Calculated properties

We ran HSE06 on Ag5NaCl12 (P-1) and found that its max. abs. magnetic moment per Ag atom (within atomic spheres) is 0.41 Bohr magnetons and its max. abs. magnetic moment per Cl atom (within atomic spheres) is 0.25 Bohr magnetons.

We ran r2SCAN+rVV10 on C12H8CoN4O2 (P21/c) and found that its bulk modulus K is 27 GPa.

When TlCaTeBr (R3m) is calculated with r2SCAN shifted to the HSE06 gap+SOC, the calculated excess of the optical onset over the energy gap is 0.48 eV, the direct absorption edge (α = 10 μm⁻¹) is 3.08 eV, the linear absorption coefficient (direct transitions, 589 nm) is 0.00 per μm and the maximum theoretical PV efficiency for a 0.5-micrometer-thick absorber (direct absorption only) is 6.2 %.

When ZnPtNiZr (I-4m2) is calculated with r²SCAN, the ε_2^inter(3 eV) is 16 and the ε_2^inter(5 eV) is 11.

We ran r²SCAN on Ag3Cu2Pd3 (Immm) and found that its mean atomic volume is 14.9 Å^3/atom.

We ran r²SCAN on Sc3MgRu4 (R-3m) and found that its Sc 3d projected DOS at the Fermi level (states/eV per Sc atom) is 0.28 and its Ru 4d projected DOS at the Fermi level (states/eV per Ru atom) is 1.23.

We ran HSE06 on CsSr4(BO3)3 (Ama2) and found that its calculated bandgap is 6.34 eV.

When Cu2AuAlS4 (I-42m) is calculated with r²SCAN, the average net Bader charge per Cu atom is 0.64 e, the average net Bader charge per Au atom is 0.28 e, the average net Bader charge per Al atom is 2.32 e and the average net Bader charge per S atom is -0.97 e.